the reaction AlH(CH3)2* → Al(CH3)2* + H* on Al/Ir-terminated IrAl(110)
functional: harmonic transition-state theory on r2SCAN+rVV10//rev-vdW-DF2
remark: the same calculation in rev-vdW-DF2 missed its lab check on barriers; it probably has a faster way to split
log10 of the reverse reaction rate per site in s⁻¹ at unit coverages and 300 °C: 10.3
log10 of the reactive uptake coefficient per gas-surface collision at T = 300 °C: 0.0

gas-phase reaction Nb(SiH3)F4 → NbF4 + SiH3
functional: r2SCAN-D4//PBE0-D3(BJ)
remark: not checked against measurements
BDE at 298 K: 176.1 kJ mol⁻¹

β-Si3N4(0001) with 6.0 Cl and 6.0 NH per nm², reaction Cl* + SiMe3(NMe2) → NMe2* + SiMe3Cl (SiMe3(NMe2) = (dimethylamino)trimethylsilane), 1.50 nm² cell, gas at 10 Pa
functional: transition-state theory on HSE06-D3(BJ)//r2SCAN+rVV10
remark: r2SCAN+rVV10 missed its lab check on sticking probabilities; the saddle covers only part of the step
Arrhenius activation energy of the reaction from the adsorbed state at 250 °C: 3.86 eV
log10(k/s⁻¹) from the adsorbed state at 250 °C: -29.3
log10(k_−1/s⁻¹) for the reverse step at 250 °C: -29.1
log10 of the reaction probability per impingement at T = 250 °C: -42.0

bilayer of WSSe (S-W-Se from the bottom) on MoSe2 in AbA AbA stacking, sites lettered from the bottom, anions in capitals, strained to a common lattice
functional: rev-vdW-DF2
remark: not checked against measurements
potential step (top vacuum minus bottom vacuum): 675.3 mV

pristine CoSi₂(111) terminated by a complete Si–Co–Si triple layer, Mo atom (bonded to 6 C, and to Si of the surface) of intact adsorbed Mo(CO)6, coverage 0.91 per nm²
functional: PBEsol ΔSCF on r2SCAN+rVV10 geometries
remark: its lab check passed, but had no case like this; its calibration, in a metal, may not carry over; at best metastable, as a reacted form is lower; less sure for a transition metal in a compound
Mo 3d5/2 binding energy (referenced to the Fermi level, calibrated to one measured line): 228.59 eV

dissociation of an isolated SiHFI₂ molecule into SiHI₂ and F⁻ upon capture of a free electron
functional: ωB97M-V//ωB97X-D3(BJ)
remark: not checked against measurements
0 K thermochemical threshold energy: 3.00 eV

MoO₂Br₂* → MoOBr₂* + O* on Mo(111)
functional: rev-vdW-DF2
remark: it probably has a faster way to split
Mo-O bond length in the transition state (breaking bond): 2.72 Å
magnitude of the imaginary frequency at the transition state in the rigid-slab approximation: 145 1/cm
transition-state net Bader charge of the adsorbate: -2.24 e
ZPE difference between transition state and initial state: -0.02 eV

gas-phase dissociative ionization e⁻ + FeMe2 → FeMe + CH3⁺ + 2 e⁻
functional: ωB97M-V//ωB97X-D3(BJ)
remark: not checked against measurements
0 K thermochemical threshold energy: 12.24 eV

baddeleyite-type HfO₂, N-on-O substitution, charge -1, at a 4-fold site of O, C1 symmetry, atom: the defect's N, with 4 Hf and 2 O as neighbours
functional: DFT-r2SCAN
largest eigenvalue of the on-site force-constant matrix (all other atoms held fixed): 23.6 eV/Å²
on-site force constant along the intermediate principal axis (all other atoms fixed): 18.1 eV/Å²
on-site force constant along the softest direction (all other atoms fixed): 15.7 eV/Å²

neutral complex [B(C₆H₅O₂)(OH)₂] in water, trigonal planar, singlet, ligand bound by 1 phenolic O, protonated at phenolic O; ligand, in any protonation state: catecholate
functional: B3LYP-D4/C-PCM with no outer waters
bond length from B to the ligand's phenolic O: 1.379 Å
boron–hydroxide bond length: 1.367 Å

α-AlF₃(011̄2) (CN = 5 site), reaction Al(NMe2)2* + F* + Ga(NMe2)3(g) → Al(NMe2)3* + GaF(NMe2)2(g) at a top Al atom (originally bonded to 5 F), 1.92 nm² cell
functional: RPBE//r2SCAN+rVV10
remark: not checked against measurements; a state may be metastable
reaction energy for uptake of the ligand: 1.00 eV

amorphous In-Ga-Zn oxide (In:Ga:Zn = 1:2:1), O atom (neighbours In at 2.15 Å (which has 5 O), In at 2.17 Å (5 O), In at 2.18 Å (5 O), In at 2.19 Å (6 O); 2.79 Å from the defect) at an O vacancy (charge +1; the missing O was bonded to 2 In, 1 Ga and 1 Zn; nearest metals Zn at 2.1 Å, In at 2.2 Å, In at 2.3 Å, Ga at 2.5 Å and In at 3.3 Å)
functional: LAK on r2SCAN geometries
remark: a learned potential made the glass; this form is never the stable one in HSE06
s-projected atomic spin population (PAW sphere): 0.006 electrons
spin-up minus spin-down p occupancy of the atom's PAW sphere: 0.041 electrons

unpassivated, adsorbate-free Si(001) surface, 2×1, reaction C2H4(g) → C2H4* (addition to dangling bonds; one C atom bonds to each site) at the two atoms of one dimer (bare Ge and bare Ge), 2.36 nm² cell
functional: rev-vdW-DF2//r2SCAN+rVV10
remark: not checked against measurements
E_ads of the unreacted molecule (negative = bound): -0.70 eV
overall reaction energy, from the separated reactants to the product: -1.12 eV

Cu in Fm3̄m, #225, manganese as a solute on the (111) face, unreconstructed, with the B step (close-packed, with a triangular microfacet), on the vicinal (332) surface with terraces 11.7 Å wide, one Mn per 7.6 Å of step
functional: DFT-PBEsol
remark: not checked against measurements; the binding is too near zero to tell its sign
step binding energy (most stable step site vs. most stable terrace site, positive if the step is favored): 0.02 eV
change in step energy per unit length on moving Mn from the terrace to the step: -2 meV/Å
log₁₀ of the step/terrace Boltzmann population ratio per site at 25 °C (lowest-energy site of each, dilute limit): 0.3
log₁₀ of the step/terrace Boltzmann population ratio per site at 200 °C (lowest-energy site of each, dilute limit): 0.2
log₁₀ of the step/terrace Boltzmann population ratio per site at 400 °C (lowest-energy site of each, dilute limit): 0.1

inward diffusion of F at the Al-terminated γ-TiAl(110) surface, indices of the four-atom cell, 1.5 F atoms/nm², from its most stable site up to 2.15 Å deep to that 2.15 to 5 Å deep
functional: RPBE + harmonic transition-state theory on rescaled rev-vdW-DF2 geometries and vibrations
remark: not checked against measurements
log₁₀[k(200 °C)/s⁻¹]: 7.3
log₁₀[k(300 °C)/s⁻¹]: 8.2
log₁₀[k(400 °C)/s⁻¹]: 8.9

gas-phase ion-pair formation e⁻ + WCl5(NHMe2) → WCl5⁻ + HNMe2⁺ + e⁻
functional: r2SCAN-D4//ωB97X-D3(BJ)
remark: not checked against measurements
0 K thermochemical threshold energy: 6.11 eV